Q: What does r²SCAN give for Cu2TiF8 (copper titanium fluoride) [C2/m]?
A: The electron effective mass along a direction 11° from [001] is 6.0 m_0 and the mn* at 11° to the bc-plane normal is 36 m_0.

Q: What does r²SCAN give for gadolinium fluoride sulfate [Pnma]?
A: The ΔE to next CB (same spin) is 0.00 eV, the hole effective mass is 9.3 m_0, the mdh* is 7.4 m_0, the 300 K effective density of valence-band states NV is 5.1e+20 per cm³ and the ΔE to next VB (same spin) is 0.00 eV.